Crystal  Space group  Case  Theory  ΔH$_f$ [eV/atom]
SmErPt  Pnma  -  DFT (r2SCAN)  -1.03
La$_2$PdCu$_3$  Fmmm  -  DFT (r2SCAN)  -0.39
CoGa$_{15}$Si$_{16}$O$_{48}$  P31m  -  PBE0  -2.35
Zn3BeO4  I-42m  -  hybrid DFT (HSE06)  -1.82
Y$_2$Co$_2$Ga  Immm  -  DFT (r2SCAN)  -0.32
Sc$_2$Hf$_4$SnSb  Amm2  -  DFT (r2SCAN)  -0.52
DyPd5Ge  P4/mmm, #123  -  DFT (r2SCAN)  -0.78
ReAl$_2$  Fddd  -  DFT (r2SCAN)  -0.31
AgS2O6F2  P21/c  -  r2SCAN+rVV10  -1.35
Cr$_4$ZnGaC$_2$  P$\bar{6}$m2  -  DFT (r2SCAN)  -0.04
LiMnO(AsO4)  P-1  -  r2SCAN+U+rVV10  -1.78
Ba7SrPt8Te8O48  P312  -  r2SCANh  -1.55
calcite-type AlBO3  R-3c  -  hybrid DFT (HSE06)  -2.83
MgTa$_{48}$W$_{16}$  R3m  nonmagnetic calculation  DFT (r2SCAN)  0.07
Au$_4$Sn  C2/m  -  r2SCAN+rVV10  -0.01
Mn2TiSe4  Cm  -  DFT (r2SCAN)  -1.05